formula, space group, case, functional, remark, DOS within ~0.2 eV of EF [states/eV per atom]
trigonal C1 Ga2 O1, "P3m1, no. 156", "(11-20)-oriented surface, slab thickness = 10.0 Å", r²SCAN, doubtful, 0.064